Simulation summary

Calculations on Cl substituting for F in Cs3SO4F in P-43m (1 in 4) with HSE06 hybrid DFT (remark: doubtful: it includes the strain energy of another functional's geometry) yield a substitution energy of 1.91 eV.

With r2SCAN meta-GGA, we obtain for Pt₄Ag₅ intermetallic in I4/mmm a formation energy of 0.00 eV/atom.

With r2SCAN meta-GGA, we obtain for Cl_S in SnSSe in F-43m (1-in-16 replacement) (remark: doubtful) a substitution energy of -0.70 eV.

Calculations on Ga_Ge (next to 4 Cu and 4 V) in zirconium vanadium copper germanide (ZrVCu₂Ge₄) in P4mm (1-in-16 replacement) with HSE06 hybrid DFT yield a density of states within about 0.4 eV of the Fermi level of 0.238 states/eV per atom.

Calculations on Ti₆CoCu₅ intermetallic in Cmm2 with GGA-PBEsol yield a density of states within about 0.4 eV of the Fermi level of 0.758 states/eV per atom, a shear modulus (Hill average) of 66.43 GPa, a Young's modulus (Hill average) of 173.6 GPa, a Poisson's ratio (Hill average) of 0.306, a longitudinal speed of sound in a polycrystal of 5.947 km/s and a transverse speed of sound in a polycrystal of 3.141 km/s.

With r2SCAN meta-GGA, we obtain for Ti_V in calcium vanadium oxide (CaV₂O₄) in Cmcm (1-in-12 replacement) a substitution energy of -0.98 eV.

Calculations on Zn_Pd in yttrium cobalt palladium carbide (Y₂CoPdC) in P4/mmm (1-in-6 replacement) with HSE06 hybrid DFT yield a density of states within about 0.4 eV of the Fermi level of 0.349 states/eV per atom.

With SevenNet-0+D3(BJ) (machine-learned potential), we obtain for ordered W₀.₂Mo₀.₈SSe in Cm a formation energy of -0.88 eV/atom.

With GGA-PBEsol, we obtain for V_Mg⁰ in strontium magnesium germanide (SrMg₄Ge₃) in P4/mmm (pure-element reservoirs, 32-atom supercell) a formation energy of 1.12 eV.

Calculations on a (001) slab of scandium manganese germanide (ScMnGe) in I4/mmm (thickness t = 13.4 Å) with r2SCAN meta-GGA (remark: doubtful) yield a work function of 2.76 eV.

With HSE06 hybrid DFT, we obtain for Bi_Sn in Sr₄HgSn₂ intermetallic in R-3m (1-in-8 replacement) (remark: doubtful) a net spin moment of the cell of 1 μB.

With HSE06 hybrid DFT, we obtain for a neutral Ni-on-Zn antisite (site 5 of 5) in Y2NiZn7 in P-4m2 (30-atom cell) a density of states within about 0.4 eV of the Fermi level of 0.457 states/eV per atom.

With r2SCAN meta-GGA, we obtain for ordered Hf₄AuSi₀.₅Ge₀.₅C₂ in Imm2 a formation energy of -0.86 eV/atom.

Calculations on a (010) slab of SnGe₂SeTe₂ in Cm (thickness t = 6.3 Å) with GGA-PBEsol yield an electron affinity of 4.34 eV.

With HSEsol, we obtain for Se_O (site 4 of 4) in magnesium titanium oxide (MgTi₂O₄) in R3m (1-in-16 replacement) a density of states within about 0.4 eV of the Fermi level of 0.236 states/eV per atom.

With r2SCAN meta-GGA, we obtain for a (110) slab of ScPd₆Ga₂ intermetallic in C2/m (thickness t = 7.7 Å) a mean distance to the nearest neighbour of 2.545 Å, a distance between the film's outermost nuclei of 5.992 Å and a shortest distance between two atoms of 2.506 Å.

With r2SCAN+rVV10, we obtain for Co_W in hP12-WB₂ in P6₃/mmc (1-in-16 replacement) a density of states within about 0.4 eV of the Fermi level of 0.278 states/eV per atom.

With r2SCAN+D3(BJ), we obtain for a (110) slab of beryllium mercury sulfide (BeHgS₂) in I-42d (thickness t = 7.7 Å) a computed smallest direct gap of 2.527 eV.

With PET-MAD-S 1.6+D3(BJ) (machine-learned potential), we obtain for V_Ga⁰ (site 4 of 6) in ordered GaAs₀.₂₅Sb₀.₇₅ in Cm (pure-element reservoirs, 32-atom supercell) a formation energy of 2.37 eV.

Calculations on a (110) slab of Fe₅Ir intermetallic in P4/mmm (thickness t = 7.9 Å) with SevenNet-l3i5 (machine-learned potential) yield a surface energy of 1.83 J/m2.

Calculations on a (101) slab of copper cobalt bromide (Cu₂CoBr₄) in I-42m (thickness t = 4.9 Å) with HISS yield a largest spin moment on one atom of 2.691 μB.

Calculations on BiSb₃S₂Se₂Te₂ in Pm with PET-OMat-S (machine-learned potential) (remark: doubtful: it includes the strain energy of another functional's geometry) yield a formation energy of -0.22 eV/atom.

Calculations on the (010) surface of Hf2ZrTiN2 in Amm2 (7.5 Å film) with HSE06 hybrid DFT yield a computed band gap of 0.00 eV.

With GGA-PBEsol, we obtain for Nb_Al⁰ in strontium niobium aluminum oxide (Sr₃NbAl₂O₉) in P-3m1 (calculated in a cell of 45 atoms) a density of states within about 0.4 eV of the Fermi level of 0.244 states/eV per atom.